orthorhombic La$_{2}$RuP (No. 38) by r2SCAN => imaginary part of the interband dielectric function at 3 eV 11, imaginary part of the interband dielectric function at 5 eV 8.6
hexagonal PuGa$_{2}$ (No. 191) by r2SCAN => imaginary part of the interband dielectric function at 3 eV 18, imaginary part of the interband dielectric function at 5 eV 9.2
orthorhombic Ba$_{3}$Ag$_{4}$Sn$_{4}$ (No. 71) by r2SCAN => imaginary part of the interband dielectric function at 0.5 eV 40, imaginary part of the interband dielectric function at 0.75 eV 21, imaginary part of the interband dielectric function at 1 eV 19, imaginary part of the interband dielectric function at 1.25 eV 17, imaginary part of the interband dielectric function at 1.5 eV 14, imaginary part of the interband dielectric function at 2 eV 10
tetragonal Sr$_{2}$HfPt$_{4}$Ga$_{3}$ (No. 115) by r2SCAN => imaginary part of the interband dielectric function at 3 eV 9.3, imaginary part of the interband dielectric function at 5 eV 6.8
monoclinic Y$_{3}$Au$_{2}$Al$_{4}$ (No. 12) by r2SCAN => imaginary part of the interband dielectric function at 3 eV 12, imaginary part of the interband dielectric function at 5 eV 8.1
cubic RhIrZnSi (No. 216) by r2SCAN => imaginary part of the interband dielectric function at 0.5 eV 18, imaginary part of the interband dielectric function at 0.75 eV 22, imaginary part of the interband dielectric function at 1 eV 23, imaginary part of the interband dielectric function at 1.25 eV 22, imaginary part of the interband dielectric function at 1.5 eV 17, imaginary part of the interband dielectric function at 2 eV 16
tetragonal La$_{2}$Rh$_{3}$ZnSn$_{4}$ (No. 115) by r2SCAN => imaginary part of the interband dielectric function at 0.5 eV 62, imaginary part of the interband dielectric function at 0.75 eV 36, imaginary part of the interband dielectric function at 1 eV 33, imaginary part of the interband dielectric function at 1.25 eV 19, imaginary part of the interband dielectric function at 1.5 eV 16, imaginary part of the interband dielectric function at 2 eV 13
orthorhombic Sc$_{11}$Pd$_{4}$Al$_{9}$ (No. 65) by r2SCAN => imaginary part of the interband dielectric function at 3 eV 12, imaginary part of the interband dielectric function at 5 eV 8.3
orthorhombic MgAg$_{3}$ZnAl (No. 63) by r2SCAN => imaginary part of the interband dielectric function at 0.5 eV 51, imaginary part of the interband dielectric function at 0.75 eV 15, imaginary part of the interband dielectric function at 1 eV 10, imaginary part of the interband dielectric function at 1.25 eV 20, imaginary part of the interband dielectric function at 1.5 eV 22, imaginary part of the interband dielectric function at 2 eV 17
tetragonal La$_{5}$Au$_{3}$Al$_{17}$ (No. 107) by r2SCAN => imaginary part of the interband dielectric function at 3 eV 17, imaginary part of the interband dielectric function at 5 eV 7.2
tetragonal Ca$_{2}$PdAu (No. 123) by r2SCAN => imaginary part of the interband dielectric function at 0.5 eV 9.9, imaginary part of the interband dielectric function at 0.75 eV 29, imaginary part of the interband dielectric function at 1 eV 47, imaginary part of the interband dielectric function at 1.25 eV 24, imaginary part of the interband dielectric function at 1.5 eV 13, imaginary part of the interband dielectric function at 2 eV 7.2
hexagonal Be (No. 194) by r2SCAN => imaginary part of the interband dielectric function at 0.5 eV 19, imaginary part of the interband dielectric function at 0.75 eV 17, imaginary part of the interband dielectric function at 1 eV 16, imaginary part of the interband dielectric function at 1.25 eV 17, imaginary part of the interband dielectric function at 1.5 eV 18, imaginary part of the interband dielectric function at 2 eV 17
cubic Y$_{2}$ZnGa (No. 225) by r2SCAN => imaginary part of the interband dielectric function at 3 eV 17, imaginary part of the interband dielectric function at 5 eV 6.8
LuPdIn (P-62m) by r2SCAN => imaginary part of the interband dielectric function at 3 eV 9.5, imaginary part of the interband dielectric function at 5 eV 6.9
cubic RhPdZnIn (No. 216) by r2SCAN => imaginary part of the interband dielectric function at 0.5 eV 40, imaginary part of the interband dielectric function at 0.75 eV 22, imaginary part of the interband dielectric function at 1 eV 15, imaginary part of the interband dielectric function at 1.25 eV 13, imaginary part of the interband dielectric function at 1.5 eV 12, imaginary part of the interband dielectric function at 2 eV 14
tetragonal SrRu$_{2}$B$_{2}$ (No. 139) by r2SCAN => imaginary part of the interband dielectric function at 3 eV 8.9, imaginary part of the interband dielectric function at 5 eV 8.1
Sr2Pt3Zn4 (Cmce) by r2SCAN => imaginary part of the interband dielectric function at 0.5 eV 76, imaginary part of the interband dielectric function at 0.75 eV 50, imaginary part of the interband dielectric function at 1 eV 33, imaginary part of the interband dielectric function at 1.25 eV 22, imaginary part of the interband dielectric function at 1.5 eV 20, imaginary part of the interband dielectric function at 2 eV 15
L12 Cu3Al (Pm-3m) by r2SCAN => imaginary part of the interband dielectric function at 3 eV 12, imaginary part of the interband dielectric function at 5 eV 6.8
orthorhombic Bi$_{2}$MgO$_{5}$ (No. 63) by r2SCAN => imaginary part of the interband dielectric function at 0.5 eV 7.2, imaginary part of the interband dielectric function at 0.75 eV 1.9, imaginary part of the interband dielectric function at 1 eV 0.62, imaginary part of the interband dielectric function at 1.25 eV 0.32, imaginary part of the interband dielectric function at 1.5 eV 0.14, imaginary part of the interband dielectric function at 2 eV 0.02
Zr5CAs3 (P63/mcm) by r2SCAN => imaginary part of the interband dielectric function at 0.5 eV 67, imaginary part of the interband dielectric function at 0.75 eV 38, imaginary part of the interband dielectric function at 1 eV 37, imaginary part of the interband dielectric function at 1.25 eV 29, imaginary part of the interband dielectric function at 1.5 eV 28, imaginary part of the interband dielectric function at 2 eV 21
monoclinic La$_{3}$Ir$_{2}$O (No. 15) by r2SCAN => imaginary part of the interband dielectric function at 0.5 eV 33, imaginary part of the interband dielectric function at 0.75 eV 21, imaginary part of the interband dielectric function at 1 eV 21, imaginary part of the interband dielectric function at 1.25 eV 20, imaginary part of the interband dielectric function at 1.5 eV 16, imaginary part of the interband dielectric function at 2 eV 13
tetragonal ScZrAu$_{2}$ (No. 123) by r2SCAN => imaginary part of the interband dielectric function at 3 eV 7.3, imaginary part of the interband dielectric function at 5 eV 8.2
cubic Fe$_{15}$Ir (No. 221) by r2SCAN => imaginary part of the interband dielectric function at 0.5 eV 54, imaginary part of the interband dielectric function at 0.75 eV 28, imaginary part of the interband dielectric function at 1 eV 24, imaginary part of the interband dielectric function at 1.25 eV 23, imaginary part of the interband dielectric function at 1.5 eV 23, imaginary part of the interband dielectric function at 2 eV 19
rhombohedral LaMo$_{6}$Te$_{8}$ (No. 148) by r²SCAN+rVV10 => imaginary part of the interband dielectric function at 0.5 eV 8.1, imaginary part of the interband dielectric function at 0.75 eV 4.7, imaginary part of the interband dielectric function at 1 eV 6.4, imaginary part of the interband dielectric function at 1.25 eV 7.3, imaginary part of the interband dielectric function at 1.5 eV 8.2, imaginary part of the interband dielectric function at 2 eV 12